r2SCAN gives La2PbF2 [P-3m1] a shear modulus of 26 GPa and a Young's modulus of 67 GPa.

r2SCAN predicts that marcasite FeS2 [Pnnm] has a shear modulus of 136 GPa and a Young's modulus of 316 GPa. As measured, FeS2 (pyrite, Pa-3) has a shear modulus of 125.8 GPa and a Young's modulus of 299.9 GPa.

r2SCAN predicts that Si3BC3P [P3m1] has a shear modulus of 188 GPa and a Young's modulus of 433 GPa.

r2SCAN+rVV10 gives AlGe6VO16 [Pmmm] a shear modulus of 143 GPa and a Young's modulus of 361 GPa.

r2SCAN predicts that Ti4YNd3O14 [R-3m] has a shear modulus of 105 GPa and a Young's modulus of 267 GPa.